Computed values

Q: What does HSE06-D3//r2SCAN+rVV10 give for SiI4 adsorbed on α-cristobalite SiO2(101) with 2.4 OSiMe3 and 2.4 OH per nm² (coverage 0.61 per nm², intact) (remark: not checked against measurements; distant slab atoms move, so it may depend on the cell's size; one of several forms of this termination)?
A: The adsorption energy (negative if bound) is -0.76 eV.

Q: What does ωB97M-V//r2SCAN+rVV10 give for phenol adsorbed on amorphous Al2O3 with 7.2 OH per nm² (coverage 0.90 per nm², intact) (remark: not checked against measurements; one small patch, and a learned potential made the glass; the surface is metastable, as it has a lower form)?
A: The adsorption energy (negative if bound) is -1.20 eV.

Task: estimate the HSE06-D3//r2SCAN+rVV10 result for SiMe3(NEt2) adsorbed on Si(100)-(2×1), with one Cl on each dimer atom (coverage 0.85 per nm², intact) (remark: not checked against measurements; the gap nearly closes, so it's sensitive to the cell and method).
Answer: adsorption energy (negative if bound) -0.57 eV

Q: What does r2SCAN+rVV10 give for HCHO adsorbed on the hydroxylated monoclinic HfO2 (-111) surface (2.3 terminal OH/nm² and 2.3 bridging OH/nm²) (intact molecule, surface coverage 0.76 nm^-2) (remark: not checked against measurements; a bond of the surface opens)?
A: The adsorption energy (negative if bound) is -1.53 eV.

Q: What does RPBE-D3//r2SCAN+rVV10 give for PCl3-adsorbed hydroxylated anatase TiO2 (001) surface, 4.7 terminal OH groups/nm² (intact molecule, surface coverage 0.78 nm^-2) (remark: not checked against measurements; the real surface's reconstruction is left out)?
A: The adsorption energy (negative if bound) is -0.51 eV.

Task: estimate the rev-vdW-DF2 result for H2 adsorbed on Mo(110) with an H precoverage of 10.7 nm⁻² (slab cell with a surface area of 1.12 nm²) (remark: this method missed its lab check on clean surfaces; it may split as it lands).
Answer: adsorption energy E_ads (negative = bound) -0.17 eV and weakening of adsorption relative to the clean surface (positive if weaker) 0.23 eV

Task: estimate the rev-vdW-DF2 result for c-C(CH2CH3)CH2CH2CH2CH/Ru(0001) (remark: this method missed its lab check).
Answer: adsorption energy E_ads (negative = bound) -1.59 eV and formation energy ΔE_f with respect to gaseous CH4 and H2 4.29 eV

Task: estimate the vdW-DF2 result for H2O adsorbed on Pt(111), with a quarter layer of O in fcc hollows (2×2) (coverage 0.94 per nm², intact) (remark: not checked against measurements).
Answer: adsorption energy (negative if bound) -0.36 eV